Simulation summary

- a Si vacancy near the interface of SiO2 on 4H-SiC(1-100), 2.8 Å into the 4H-SiC from interface 1, at a site bonded to 4 C: TASK (remark: one site in one model; the same calculation in HSE06 missed its lab check) defect effective U parameter centered on charge state -2 0.67 eV, defect effective U parameter centered on charge state -3 0.66 eV
- Ga-site vacancy close to the SiO2/GaN(1-100) interface, depth 6.3 Å in GaN from interface 1, 4 N nearest neighbours: TASK (remark: one site in one model; the same calculation in HSE06 missed its lab check) defect effective U parameter centered on charge state -1 0.41 eV, defect effective U parameter centered on charge state -2 0.52 eV
- interstitial O in amorphous In-Ga-Zn oxide (In:Ga:Zn = 2:1:2), at a site where it rests at charge 0 as a peroxide ion, with O bonded to Zn at 1.95 Å, In at 2.14 Å, and O bonded to In at 2.17 Å, In at 2.34 Å: DD-PBE0 (remark: a learned potential made the glass; not checked against measurements, and a related check on crystals missed; a single hole may be bound too weakly; one site in one model) defect correlation energy U_eff -0.79 eV
- interstitial O near the interface of amorphous HfO2 on amorphous Al2O3, 1.8 Å into the amorphous HfO2 from interface 1, bonded to 2 Al + 1 O at charge +2, bonded to 4 Al at charge -2: HSE06 hybrid DFT (remark: one site in one model; the defect moves or rebonds away from this site; its depth differs with its charge; this method missed its lab check) defect effective U parameter centered on charge state +1 -0.34 eV
- phosphorus vacancy near the heterointerface of pseudomorphic In0.5Ga0.5As grown on InP(001), depth 8.2 Å in InP from interface 1, 4 In nearest neighbours: HISS (remark: one site in one model; the same calculation in HSE06 missed its lab check) defect effective U parameter centered on charge state 0 -0.17 eV
- N on Si's site near the interface of pseudomorphic Si0.75Ge0.25 on Si(001), 0.3 Å into Si0.75Ge0.25 from interface no. 1, site having 1 Ge and 3 Si atoms as bonding partners: HSE06 hybrid DFT (remark: one site in one model; this method missed its lab check) defect effective U parameter centered on charge state 0 0.54 eV
- near-interfacial oxygen vacancy in the Al2O3/Ge(001) system, 6.0 Å from the lower Ge(001) interface (interface 2) into the amorphous Al2O3, bonded to 3 Al atoms: HISS (remark: one site in one model; includes a wider rearrangement of the stack; not converged with the cell's size; a lower structure may be missing; the same calculation in HSE06 missed its lab check) defect effective U parameter centered on charge state +1 0.73 eV
- O-vacancy defect near the interface of an amorphous ZrO2 film on amorphous Al2O3, distance to interface 1 = 1.9 Å, in a-Al2O3, Al coordination number 3: r2SCAN meta-GGA (remark: one site in one model; includes a wider rearrangement of the stack; not converged with the cell's size; a lower structure may be missing; the same calculation in HSE06 missed its lab check) defect effective U parameter centered on charge state +1 -2.56 eV
- O vacancy near the interface of monoclinic ZrO2(001) on amorphous SiO2, site 2.6 Å inside monoclinic ZrO2, counted from interface 2, coordinated to 4 Zr: TASK (remark: one site in one model; the same calculation in HSE06 missed its lab check) defect effective U parameter centered on charge state +1 0.10 eV
- V_In near the Al2O3/In0.5Ga0.5As(001) interface (As-terminated In0.5Ga0.5As), 8.4 Å toward the In0.5Ga0.5As interior from interface 2, at the lower, As-terminated (001) face of In0.5Ga0.5As against Al2O3, 4 As neighbour shell: TASK (remark: one site in one model; the defect moves or rebonds away from this site; a broken-symmetry spin state; the same calculation in HSE06 missed its lab check) defect effective U parameter centered on charge state -1 0.52 eV
- interstitial H close to the a-SiO2/(-201)-oriented β-Ga2O3 interface, 0.1 Å into the β-Ga2O3 from interface 2, bonded to 1 O at charge +1, bonded to 1 Ga at charge -1: r2SCAN meta-GGA (remark: one site in one model; the H stays a proton, with its electrons on the stack's own atoms; its depth differs with its charge; the same calculation in HSE06 missed its lab check) defect effective U parameter centered on charge state 0 -2.56 eV
- self-trapped holes (a peroxide at charge +2) in amorphous In-Ga-Zn oxide (In:Ga:Zn = 2:3:1), within a few Å of an O site at E_V, initially d(O–Ga) = 1.86 Å, d(O–Zn) = 1.88 Å and d(O–In) = 2.06 Å: DD-PBE0 (remark: a learned potential made the glass; not checked against measurements, and a related check on crystals missed; a single hole may be bound too weakly; one site in one model; a lower form of another sort isn't counted) defect correlation energy U_eff -0.91 eV
- substitutional Mg on an Al site near the amorphous Al2O3/amorphous InGaZnO4 interface, distance to interface 2 = 0.5 Å, in a-Al2O3, O coordination number 4: HSE06 hybrid DFT (remark: one site in one model; involves a charge at which the stack's own anions bond to each other; not converged with the cell's size; this method missed its lab check) defect effective U parameter centered on charge state 0 -0.07 eV
- •Ge≡O3 defect near the GeO2/Ge(111) interface, within non-crystalline GeO2, 5.9 Å from interface no. 2: HSE06 hybrid DFT (remark: one site in one model; its depth differs with its charge; this method missed its lab check) defect effective U parameter centered on charge state 0 0.08 eV
- silicon vacancy (V_Si) in the vicinity of the Si(001)-Al2O3 interface, 0.4 Å into the Si from interface 2, the lower (001) face of Si against Al2O3, at a site bonded to 2 O + 2 Si: HSE06 hybrid DFT (remark: one site in one model; includes a wider rearrangement of the stack; not converged with the cell's size; this method missed its lab check) defect effective U parameter centered on charge state -1 0.33 eV
- Si on Hf's site near the interface of monoclinic HfO2(001) on amorphous SiO2, site 3.9 Å inside monoclinic HfO2, counted from interface 1, coordinated to 7 O: r2SCAN meta-GGA (remark: one site in one model; includes a wider rearrangement of the stack; the same calculation in HSE06 missed its lab check) defect effective U parameter centered on charge state 0 3.38 eV
- interstitial H near the interface of amorphous La2O3 on amorphous SiO2, 1.6 Å into the amorphous La2O3 from interface 2, bonded to 1 La + 1 O at charge +1, bonded to 3 La at charge -1: HISS (remark: one site in one model; the H stays a proton, with its electrons on the stack's own atoms; the same calculation in HSE06 missed its lab check) defect effective U parameter centered on charge state 0 -1.95 eV
- gallium vacancy near the heterointerface of pseudomorphic Al0.25Ga0.75N grown on GaN(0001), 4.2 Å into Al0.25Ga0.75N from interface 1, Ga-face (0001) GaN against Al0.25Ga0.75N, site bonded to 4 N: TASK (remark: one site in one model; the defect moves or rebonds away from this site; not converged with the cell's size; the same calculation in HSE06 missed its lab check) defect effective U parameter centered on charge state +3 1.00 eV
- near-interface oxygen interstitial in a-Al2O3/bixbyite-In2O3(001), 0.0 Å into the amorphous Al2O3 from interface 2, bonded to 2 Al + 1 O at charge +2, bonded to 4 In at charge -2: HISS (remark: one site in one model; its depth differs with its charge; the same calculation in HSE06 missed its lab check) defect effective U parameter centered on charge state 0 2.31 eV
- Si vacancy near the SiO2/Si0.75Ge0.25(110) interface (Si0.75Ge0.25 strained to Si), 8.7 Å into Si0.75Ge0.25 from interface no. 1, site having 3 Ge and 1 Si atoms as bonding partners: r2SCAN meta-GGA (remark: one site in one model; the same calculation in HSE06 missed its lab check) defect effective U parameter centered on charge state -1 0.28 eV, defect effective U parameter centered on charge state -2 0.33 eV, defect effective U parameter centered on charge state -3 0.29 eV
- interstitial H near the interface of Al2O3 on In-terminated InP(001), 9.1 Å into the InP from interface 1, the upper cation-terminated (001) face of InP against Al2O3, bonded to 1 P at charge +1, bonded to 1 In at charge -1: HSE06 hybrid DFT (remark: one site in one model; its depth differs with its charge; this method missed its lab check) defect effective U parameter centered on charge state 0 -0.57 eV
- Ga substituting for As near the interface of HfO2 on GaAs(110), distance into GaAs from interface 1 of 3.1 Å, interface 1 being the upper (110) face of GaAs against HfO2, neighbours 4 Ga: HSE06 hybrid DFT (remark: one site in one model; this method missed its lab check) defect effective U parameter centered on charge state 0 0.71 eV, defect effective U parameter centered on charge state -1 -0.26 eV
- interstitial H in the Si3N4/Si(111) interface region, z = 0.6 Å into a-Si3N4 (z = 0 at interface 1), nearest bonded atoms 1 N at q = +1 and 1 Si at q = -1: TASK (remark: one site in one model; its rebonding leaves an atom further out short of a bond; the same calculation in HSE06 missed its lab check) defect effective U parameter centered on charge state 0 -0.81 eV
- interstitial oxygen near the interface between amorphous Al2O3 and the underlying amorphous In3GaZn2O8, distance 2.3 Å into a-Al2O3 from interface 1, bonding: 2 O (q = +2), 1 Al + 1 In + 1 Zn (q = -2): r2SCAN meta-GGA (remark: one site in one model; the defect moves or rebonds away from this site; not converged with the cell's size; its depth differs with its charge; the same calculation in HSE06 missed its lab check) defect effective U parameter centered on charge state +1 0.30 eV